Calculated properties

With transition-state theory on rev-vdW-DF2//r²SCAN+rVV10, we obtain for the reaction Ru(PhEt)(Et-chd) → Ru(PhEt)* + Et-chd* (Ru(PhEt)(Et-chd) = (1-ethyl-1,4-cyclohexadiene)(ethylbenzene)ruthenium) at a full inhibitor layer of butanethiol (bound by BuSH → C4H9S* + ½ H2; 6.1 per nm²), less one molecule per cell, on Cu (111), bare (1.48 nm² slab cell, gas phase at 10 Pa) (remark: not checked against measurements; a surface atom is drawn up, over an unknown barrier; from a constrained structure, not a true saddle; its electronic state is in doubt; the final products' energy is unknown; the inhibitors move aside, over an unknown barrier; with estimated vibrations) a log10(net TOF / s⁻¹) at 150 °C, without competing reactions of -41.1, a log10(net TOF / s⁻¹) at 250 °C, without competing reactions of -33.1 and a log10(net TOF / s⁻¹) at 350 °C, without competing reactions of -27.7.